Crystal  Symmetry  System  Theory  Result  experiment
K4CuAlF8  C2/m  -  SevenNet-l3i5 (machine-learned potential)  compression modulus 32 GPa  -
ordered InSe0.5S0.5  R3m  -  HSE06@PBE  calculated energy gap 1.1 eV  -
CdZnTe2  R3m  neutral Te vacancy (next to 3 Cd and 1 Zn), 28-atom cell, from the pure elements  PBE  defect formation energy 2.0 eV  -
Sc5In3N8  Cmm2  -  PET-MAD-S 1.6+D3(BJ) (machine-learned potential)  ΔH_f -1.4 eV atom⁻¹  -
Sc2GaN3(010) slab  Immm  film 6.8 angstroms in thickness  PBEsol  electron affinity (EA) 3.1 eV  -
PtPdSi2(010) slab  P21/m  film 7.1 angstroms in thickness  PET-OMat-S (machine-learned potential)  specific surface energy 1.3 J m⁻²  -
GeSi2  P-1  bismuth replacing germanium (next to 1 Ge and 3 Si), 1 in every 8 substituted  PBE  calculated HOMO-LUMO energy gap ΔE_HL 0.000 eV  -
In5GaN6  P31m  mercury replacing indium (site 2 of 2), 1 in every 15 substituted  BLYP  calculated HOMO-LUMO energy gap ΔE_HL 0.000 eV  -
IrCu(11-20) slab  P-6m2  film 8.0 angstroms in thickness  LDA  density of states N(E) averaged over approximately E_F ± 0.2 eV 1.072 states/eV per atom  -
Sc4O3S3  R32  neutral Sc interstitial, 30-atom cell  r2SCAN  max. displacement of host atoms 0.562 Å  -
Mn2ZnAl  P4/mmm  -  PBEsol  volume per atom 13 Å3/atom  -
SiC3  Cm  -  r2SCAN  average bond length from Si to its 4 closest atoms 1.818 Å; average bond length from C to its 4 closest atoms 1.731 Å  -
CdZnSnO4  Pmma  neutral Zn vacancy, 28-atom cell  PBEsol  mean radial shift ⟨Δr⟩ of the defect's first neighbours (negative if inward) 0.081 Å; max. displacement of host atoms 0.127 Å  -
ordered WGe0.25Si1.75  Amm2  neutral hydrogen at an interstitial site, 36-atom supercell, elemental reference states  PET-MAD-S 1.6 (machine-learned potential)  defect formation energy 1.4 eV  -
ordered Mg0.5Cd0.5SnO3  R3  -  HSEsol  calculated largest spacing between adjacent energy levels near the Fermi level 3.349 eV; calculated HOMO-LUMO energy gap ΔE_HL 3.349 eV  -
zinc-blende CdSe  F-43m  (110) surface, 12.9 Å film  HSE06@PBE  calculated lowest direct band-gap energy E_dir 1.914 eV  bulk CdSe (sphalerite, F-43m): band gap = 1.7 eV (300 K, direct)